Compound; Case; Theory; Remark; Result
a-InGaZnO4 (cooling rate 3 K/ps); "O atom (bonded to 1 In, 1 Ga and 2 Zn; 3.40 Å from the defect) at interstitial H (charge -1; as a hydroxyl; nearest metals In at 2.5 Å, In at 2.5 Å, In at 2.7 Å, Zn at 2.8 Å and Zn at 2.8 Å)"; r2SCAN; "such values missed their lab check; a learned potential made the glass; it may ionize in a larger cell; metals trap two of the electrons, and in HSE06 such forms are almost never as stable as charge +1; includes a lasting rearrangement of the glass"; "C_Q(¹⁷O) 3.63 MHz; η (EFG) 0.51"
amorphous In-Ga-Zn oxide (In:Ga:Zn = 2:1:1); "O atom (bonded to 1 In, 1 Ga and 1 Zn; to 2 In and 1 Ga without the defect; 3.81 Å from the defect) at an O vacancy holding one H (charge -1; as H on metal; the missing O was bonded to 3 In and 1 Zn; nearest metals Zn at 1.8 Å, In at 2.2 Å, In at 2.7 Å, In at 2.8 Å and In at 3.4 Å)"; HSE06 on r2SCAN geometries; "such values missed their lab check; a learned potential made the glass; it may ionize in a larger cell; metals trap two of the electrons, and in HSE06 such forms are almost never as stable as charge +1; the sign means little, as η is near 1"; C_Q(¹⁷O) -3.66 MHz
amorphous mixed oxide of indium, gallium and zinc in the atomic proportions 1:1:2; "O atom (bonded to 1 Ga and 2 Zn; 2.00 Å from the defect) at an O vacancy holding two H (charge +2; as one H on metal and a hydroxyl; the missing O was bonded to 3 In and 1 Zn; nearest metals Zn at 1.9 Å, In at 2.0 Å, In at 2.3 Å, In at 2.9 Å and Zn at 3.7 Å)"; LAK on r2SCAN geometries; "such values missed their lab check; a learned potential made the glass"; C_Q(¹⁷O) -3.84 MHz
amorphous mixed oxide of indium, gallium and zinc in the atomic proportions 2:2:1; O atom (bonded to 1 In, 1 Ga and 1 Zn at 1.83 to 2.10 Å), defect-free quenched configuration #2; r2SCAN; "such values missed their lab check; a learned potential made the glass"; "C_Q(¹⁷O) 3.67 MHz; η (EFG) 0.54"